At the r²SCAN+D3(BJ) level, a neutral vacant selenium site (VSe) in SnZrS3Se (#8) (36-atom cell, from the pure elements) shows an E_f of 1.5 eV.
At the GAM level, neutral antimony on the manganese site (SbMn) in Ni9Mn2Sb (#123) (48-atom cell, from the pure elements) (remark: doubtful: it includes the strain energy of another functional's geometry) shows an E_f of -0.3 eV.
According to SevenNet-l3i5 (machine-learned potential), neutral cobalt on the antimony site (CoSb) in InNiCoSb (#51) (32-atom cell, from the pure elements) has an E_f of 2.3 eV.
According to r²SCAN, a neutral vacant antimony site (VSb) (site 3 of 8) in ordered In0.875Al0.125Sb (#1) (32-atom cell, from the pure elements) (remark: doubtful) has an E_f of 2.3 eV.
According to HSE, neutral zinc on the magnesium site (ZnMg) in ZnCu3Mg2 (#194) (36-atom cell, from the pure elements) (remark: doubtful: it includes the strain energy of another functional's geometry) has an E_f of 0.3 eV.
According to HSE, a neutral Se vacancy (site 1 of 2) in CdZnSeTe (I212121) (32-atom cell, from the pure elements) has an E_f of 3.3 eV.
According to GGA-PBEsol, a neutral O vacancy (site 4 of 8) in Mg5Zn3O8 (Pm) (32-atom cell, from the pure elements) has an E_f of 5.6 eV.
At the GGA-PBEsol level, neutral tin on the indium site (SnIn) (6-fold site) in SnGeIn4Se8 (#160) (28-atom cell, from the pure elements) shows an E_f of 0.3 eV.
At the r²SCAN level, a neutral vacant strontium site (VSr) (site 2 of 2) in Fe2HfSr3O9 (#164) (45-atom cell, from the pure elements) (remark: doubtful) shows an E_f of 8.3 eV.
According to optB88-vdW, neutral rhodium on the germanium site (RhGe) (site 1 of 3) in RhIr3La2Ge4 (#115) (30-atom cell, from the pure elements) (remark: doubtful: it includes the strain energy of another functional's geometry) has an E_f of 0.7 eV.
At the r²SCAN+SOC level, a neutral vacant rhodium site (VRh) in SnZn2Rh4Si (#123) (32-atom cell, from the pure elements) shows an E_f of 1.3 eV.
At the MACE-MPA-0 (machine-learned potential) level, a neutral Sc-on-Y antisite (site 2 of 4) in Y4ScSe7 (Cm) (36-atom cell, from the pure elements) shows an E_f of 0.5 eV.
At the PET-MAD-S 1.6 (machine-learned potential) level, a neutral vacant gallium site (VGa) (site 1 of 5) in Ga5InP4As2 (#6) (24-atom cell, from the pure elements) shows an E_f of 4.2 eV.
According to optB88-vdW, neutral selenium on the sulfur site (SeS) (site 1 of 3) in SnHf2S3Se3 (#156) (63-atom cell, from the pure elements) (remark: doubtful: it includes the strain energy of another functional's geometry) has an E_f of 0.7 eV.
According to r²SCAN+SOC, a neutral carbon interstitial defect (C_i) in NiPt4Ca2Ge3 (#115) (30-atom cell, from the pure elements) (remark: doubtful: it includes the strain energy of another functional's geometry) has an E_f of 2.2 eV.
According to r²SCAN+D3(BJ), a neutral Te-on-Sn antisite in a sheet of Sn2TeSe6 (27-atom cell, from the pure elements) has an E_f of 1.4 eV.
At the GGA-PBEsol level, a neutral Ga vacancy (9-fold site) in Mg4LaGa3 (P4/mmm) (32-atom cell, from the pure elements) shows an E_f of 1.7 eV.
At the r²SCAN+rVV10 level, a neutral native magnesium interstitial (Mg_i) in AlZn2MgCa (#119) (25-atom cell, from the pure elements) shows an E_f of 2.0 eV.
According to HSE, a neutral vacant scandium site (VSc) (site 3 of 3) in ScYN2 (#5) (36-atom cell, from the pure elements) (remark: doubtful: it includes the strain energy of another functional's geometry) has an E_f of 10.4 eV.
At the r²SCAN level, a neutral vacant tin site (VSn) in Sn2PbSrO6 (#44) (30-atom cell, from the pure elements) shows an E_f of 7.3 eV.
According to GGA-PBEsol, a neutral vacant scandium site (VSc) (14-fold site) in ZrSc4O (#2) (36-atom cell, from the pure elements) has an E_f of 2.2 eV.
At the r²SCAN+D3(BJ)-ATM level, a neutral vacant calcium site (VCa) (14-fold site) in Sn3Ca9O2 (#164) (28-atom cell, from the pure elements) (remark: doubtful: it includes the strain energy of another functional's geometry) shows an E_f of 1.9 eV.
At the r²SCAN+SOC level, a neutral Ga-on-Y antisite in YScGa (P4/nmm) (24-atom cell, from the pure elements) shows an E_f of 1.2 eV.
At the HSE level, a neutral vacant antimony site (VSb) (site 2 of 2) in Ga6P3AsSb2 (#156) (36-atom cell, from the pure elements) (remark: doubtful: it includes the strain energy of another functional's geometry) shows an E_f of 2.2 eV.